Computed values

Measurements on As2S3 (orpiment, P21/c) find a formation enthalpy of -91.6 kJ/mol (298.15 K).
Q: What does PBEsol+D3(BJ) give for As₂S₃ (C2, monoclinic) (remark: doubtful: it includes the strain energy of another functional's geometry)?
A: The energy of formation is -0.2 eV/atom.

Q: What does TM give for LaScZnIn (P42/mmc)?
A: The energy of formation is -0.3 eV/atom.

Q: What does GGA-PBEsol give for Nb₂MoWO₁₀ (P4̄m2, tetragonal)?
A: The energy of formation is -2.3 eV/atom.

Q: What does r²SCAN give for In₂Bi₂S₂SeTe₃ (Imm2, orthorhombic)?
A: The energy of formation is -0.2 eV/atom.

Task: estimate the MACE-MPA-0 (machine-learned potential) result for InGa4Bi (F-43m).
Answer: energy of formation 0.1 eV/atom

Q: What does vdW-DF-C09 give for MgHgZn2S4 (Cm)?
A: The energy of formation is -0.9 eV/atom.

Task: estimate the r²SCAN+rVV10 result for Ba2Ta5Nb3O12 (Fmmm) (remark: doubtful: it includes the strain energy of another functional's geometry).
Answer: energy of formation -2.7 eV/atom

Q: What does PET-MAD-S 1.6 (machine-learned potential) give for BaPdCuSb₂ (P4/nmm, tetragonal)?
A: The energy of formation is -0.7 eV/atom.

Q: What does PET-MAD-S 1.6 (machine-learned potential) give for SrRu₂SiP (I4mm, tetragonal)?
A: The energy of formation is -0.9 eV/atom.

Q: What does r²SCAN+rVV10 give for Ca₂Pd₆Sb (C2/m, monoclinic)?
A: The energy of formation is -0.6 eV/atom.

Task: estimate the r²SCAN result for K₂SrZn₂Se₄ (C2/m, monoclinic).
Answer: energy of formation -1.4 eV/atom

Q: What does r²SCAN+D3(BJ)-ATM give for Ba₂Pt₂In (C2/c, monoclinic) (remark: doubtful: it includes the strain energy of another functional's geometry)?
A: The energy of formation is -0.8 eV/atom.

Task: estimate the HSE result for Ru₂Co₃Cu₅ (P6̄m2, hexagonal) (remark: doubtful: it includes the strain energy of another functional's geometry).
Answer: energy of formation 0.2 eV/atom

Q: What does SevenNet-l3i5 (machine-learned potential) give for La₂Pd₂Sn (P4/mbm, tetragonal)?
A: The energy of formation is -0.9 eV/atom.

Task: estimate the rev-vdW-DF2 result for AlInGa₄Te₃S₃ (Cm, monoclinic).
Answer: energy of formation -0.5 eV/atom

Task: estimate the r²SCAN result for Ti2TaNbAl12 (P4/mmm).
Answer: energy of formation -0.4 eV/atom

Task: estimate the GGA-PBEsol result for Sc₅ZrP₆ (C2/m, monoclinic).
Answer: energy of formation -1.6 eV/atom

Task: estimate the vdW-DF-cx result for Sn2HgBi2 (P4/mbm).
Answer: energy of formation 0.1 eV/atom

Task: estimate the GGA-PBEsol result for In₅Te₂SeS₂ (R3̄m, rhombohedral).
Answer: energy of formation -0.4 eV/atom

Task: estimate the PET-OMat-S (machine-learned potential) result for Zr₂ScIr₆Co₃ (C2/m, monoclinic).
Answer: energy of formation -0.5 eV/atom

Task: estimate the WC result for NaLiB₁₂C₂ (Pm, monoclinic) (remark: doubtful: it includes the strain energy of another functional's geometry).
Answer: energy of formation -0.2 eV/atom

Q: What does MS1 give for WMoS2Se2 (P2/m) (remark: doubtful: it includes the strain energy of another functional's geometry)?
A: The energy of formation is -0.7 eV/atom.

Q: What does GGA-PBEsol give for Ru₂NiAl₂ (I4mm, tetragonal)?
A: The energy of formation is -0.4 eV/atom.

Task: estimate the GGA-PBEsol result for CuMn₂S₄ (Fd3̄m, cubic).
Answer: energy of formation -0.6 eV/atom

Q: What does LDA give for Ti₄CO₅ (C2/m, monoclinic)?
A: The energy of formation is -2.8 eV/atom.

Q: What does r²SCAN give for ZrTaCoSi₂ (I4̄m2, tetragonal)?
A: The energy of formation is -0.5 eV/atom.

Q: What does HSE give for RaPdO₂ (Cmcm, orthorhombic)?
A: The energy of formation is -1.6 eV/atom.

Q: What does MACE-MPA-0+D3(BJ) (machine-learned potential) give for ordered Sr₀.₈Ca₀.₂O (I4/m, tetragonal)?
A: The energy of formation is -3.0 eV/atom.

Task: estimate the LDA result for InAu2Sb (P-6m2) (remark: doubtful: it includes the strain energy of another functional's geometry).
Answer: energy of formation -0.2 eV/atom

Task: estimate the GGA-PBEsol result for Ga₅NP₃As (R3m, rhombohedral).
Answer: energy of formation -0.3 eV/atom

Q: What does HSE give for Ir₃PtCu₄ (C2/m, monoclinic)?
A: The energy of formation is 0.2 eV/atom.

Q: What does GGA-PBEsol give for MgBe₇C₄ (P4̄3m, cubic)?
A: The energy of formation is 0.0 eV/atom.